We ran LAK on r²SCAN geometries on an O atom (bonded to 1 In, 1 Ga and 1 Zn; 3.71 Å from the defect) at an O vacancy (charge +2; the missing O was bonded to 1 In and 2 Ga; nearest metals In at 1.9 Å, Ga at 2.5 Å, Ga at 2.6 Å, Ga at 3.0 Å and Ga at 3.3 Å) in a-InGaZnO (In:Ga:Zn = 2:3:1) (remark: such values missed their lab check; a learned potential made the glass) and found that its oxygen-17 quadrupolar coupling C_Q is 3.91 MHz.
We ran LAK on r²SCAN geometries on an O atom (bonded to 2 Ga and 1 Zn at 1.82 to 2.00 Å) in amorphous gallium zinc oxide with an atomic Ga:Zn ratio of 2:1 (defect-free quenched configuration #6) (remark: such values missed their lab check; a learned potential made the glass) and found that its oxygen-17 quadrupolar coupling C_Q is 5.06 MHz.
We ran r2SCAN on an O atom (bonded to 2 Ga and 1 Zn; 2.83 Å from the defect) at an O vacancy holding one H (charge -1; as H on metal; the missing O was bonded to 1 Ga and 2 Zn; nearest metals Zn at 1.5 Å, Zn at 2.1 Å, Ga at 2.7 Å, Ga at 2.9 Å and Ga at 3.4 Å) in amorphous gallium zinc oxide with an atomic Ga:Zn ratio of 1:1 (remark: such values missed their lab check; a learned potential made the glass; metals trap two of the electrons) and found that its oxygen-17 quadrupolar coupling C_Q is 4.34 MHz and its EFG asymmetry parameter η is 0.55.
When an O atom (neighbours Ga at 1.87 Å (which has 5 O), Ga at 2.11 Å (3 O), In at 2.23 Å (6 O), In at 2.30 Å (5 O); 2.84 Å from the defect) at an O vacancy holding one H (charge -1; as H on metal; the missing O was bonded to 3 In and 1 Ga; nearest metals Ga at 1.9 Å, In at 2.4 Å, In at 2.6 Å, In at 2.7 Å and In at 3.1 Å) in amorphous In-Ga oxide (In:Ga = 1:1) is calculated with r2SCAN (remark: such values missed their lab check; a learned potential made the glass; it may ionize in a larger cell; metals trap two of the electrons, and in HSE06 such forms are almost never as stable as charge +1; includes a lasting rearrangement of the glass), the oxygen-17 quadrupolar coupling C_Q is 2.19 MHz and the EFG asymmetry parameter η is 0.63.
When an O atom (bonded to 3 Ga; 2.91 Å from the defect) at an O vacancy holding one H (charge -1; as H on metal; the missing O was bonded to 3 Ga; nearest metals Ga at 1.5 Å, Ga at 1.5 Å, Ga at 1.8 Å, Ga at 3.3 Å and Ga at 3.5 Å) in amorphous Ga-Zn oxide (Ga:Zn = 5:1) is calculated with HSE06 on r²SCAN geometries (remark: such values missed their lab check; a learned potential made the glass; metals trap two of the electrons), the oxygen-17 quadrupolar coupling C_Q is 6.72 MHz.
We ran r²SCAN with semicore states on an O atom (bonded to 3 In and 1 Zn at 1.96 to 2.36 Å) in a-InGaZnO (In:Ga:Zn = 3:1:1) (defect-free quenched configuration #5) (remark: such values missed their lab check; a learned potential made the glass) and found that its oxygen-17 quadrupolar coupling C_Q is -2.21 MHz.
When an O atom (bonded to 1 Ga and 3 Zn; 2.95 Å from the defect) at an O vacancy (charge 0; the missing O was bonded to 1 Ga and 2 Zn; nearest metals Ga at 1.5 Å, Zn at 1.5 Å, Zn at 1.9 Å, Ga at 3.0 Å and Zn at 3.3 Å) in amorphous gallium zinc oxide with an atomic Ga:Zn ratio of 1:2 is calculated with LAK on r²SCAN geometries (remark: such values missed their lab check; a learned potential made the glass), the oxygen-17 quadrupolar coupling C_Q is -1.24 MHz.
When an O atom (bonded to 3 In; to 4 In without the defect; 3.04 Å from the defect) at interstitial H (charge -1; as H on metal; nearest metals In at 1.9 Å, In at 2.1 Å, In at 2.9 Å, In at 3.3 Å and In at 3.4 Å) in non-crystalline In$_{2}$O$_{3}$ is calculated with r2SCAN (remark: such values missed their lab check; a learned potential made the glass; usually not the lowest form at this charge), the oxygen-17 quadrupolar coupling C_Q is -3.46 MHz and the EFG asymmetry parameter η is 0.42.
When an O atom (bonded to 2 In, 1 Ga and 1 Zn at 1.96 to 2.17 Å) in a-InGaZnO (In:Ga:Zn = 1:4:1) (defect-free quenched configuration #4) is calculated with r²SCAN with semicore states (remark: such values missed their lab check; a learned potential made the glass), the oxygen-17 quadrupolar coupling C_Q is -1.27 MHz.
We ran LAK on r²SCAN geometries on an O atom (bonded to 3 In and 1 Zn at 1.94 to 2.15 Å) in amorphous indium zinc oxide with an atomic In:Zn ratio of 1:3 (defect-free quenched configuration #5) (remark: such values missed their lab check; a learned potential made the glass; the sign means little, as η is near 1) and found that its oxygen-17 quadrupolar coupling C_Q is -1.95 MHz.
When an O atom (bonded to 1 In, 1 Ga and 1 Zn; 3.18 Å from the defect) at interstitial H (charge -1; as a hydroxyl; nearest metals Ga at 2.6 Å, In at 2.7 Å, In at 2.8 Å, In at 3.0 Å and In at 3.4 Å) in a-InGaZnO (In:Ga:Zn = 3:2:1) is calculated with HSE06 on r²SCAN geometries (remark: such values missed their lab check; a learned potential made the glass; it may ionize in a larger cell; metals trap two of the electrons, and in HSE06 such forms are almost never as stable as charge +1), the oxygen-17 quadrupolar coupling C_Q is 5.03 MHz.
We ran HSE06 on r²SCAN geometries on an O atom (bonded to 2 Ga and 1 Zn; 2.86 Å from the defect) at an O vacancy with one H 2.4 Å away (charge -1; as H on metal; the missing O was bonded to 1 Ga and 2 Zn; the metals nearest to the vacant site are Zn at 1.5 Å, Ga at 1.6 Å, Zn at 1.6 Å, Zn at 3.5 Å and Ga at 3.6 Å) in InGaZnO$_{4}$ in a low-density amorphous state at 5.24 g/cm³ (remark: such values missed their lab check; a learned potential made the glass; metals trap two of the electrons, and in HSE06 such forms are almost never as stable as charge +1) and found that its oxygen-17 quadrupolar coupling C_Q is 5.18 MHz.
We ran r2SCAN on an O atom (bonded to 2 In and 2 Ga; 3.86 Å from the defect) at an O vacancy (charge +2; the missing O was bonded to 1 In and 2 Ga; nearest metals Ga at 1.7 Å, Ga at 2.0 Å, In at 2.5 Å, Ga at 3.0 Å and Ga at 3.0 Å) in amorphous In-Ga oxide (In:Ga = 1:2) (remark: such values missed their lab check; a learned potential made the glass; the sign means little, as η is near 1) and found that its oxygen-17 quadrupolar coupling C_Q is 3.51 MHz and its EFG asymmetry parameter η is 0.92.
We ran HSE06 on r²SCAN geometries on an O atom (bonded to 3 Ga; 3.09 Å from the defect) at an O vacancy (charge 0; the missing O was bonded to 2 In and 2 Ga; nearest metals Ga at 1.6 Å, Ga at 1.7 Å, In at 2.6 Å, In at 2.8 Å and Ga at 3.4 Å) in amorphous In-Ga oxide (In:Ga = 2:1) (remark: such values missed their lab check; a learned potential made the glass; includes a lasting rearrangement of the glass) and found that its oxygen-17 quadrupolar coupling C_Q is 6.79 MHz.
We ran r2SCAN on an O atom (bonded to 4 Zn; 2.97 Å from the defect) at an O vacancy holding one H (charge +1; as H on metal; the missing O was bonded to 1 Ga and 3 Zn; nearest metals Zn at 1.7 Å, Zn at 2.1 Å, Zn at 2.2 Å, Ga at 3.0 Å and Zn at 3.4 Å) in amorphous Ga-Zn oxide (Ga:Zn = 1:5) (remark: such values missed their lab check; a learned potential made the glass) and found that its oxygen-17 quadrupolar coupling C_Q is -1.32 MHz and its EFG asymmetry parameter η is 0.72.
When an O atom (bonded to 1 In and 3 Zn; 3.07 Å from the defect) at an O vacancy with one H 3.2 Å away (charge -1; as H on metal; the missing O was bonded to 1 In, 1 Ga and 2 Zn; the metals nearest to the vacant site are Ga at 1.5 Å, In at 1.9 Å, Zn at 2.2 Å, In at 3.0 Å and In at 3.6 Å) in a-InGaZnO (In:Ga:Zn = 2:1:2) is calculated with HSE06 on r²SCAN geometries (remark: such values missed their lab check; a learned potential made the glass; metals trap two of the electrons, and in HSE06 such forms are almost never as stable as charge +1), the oxygen-17 quadrupolar coupling C_Q is -1.66 MHz.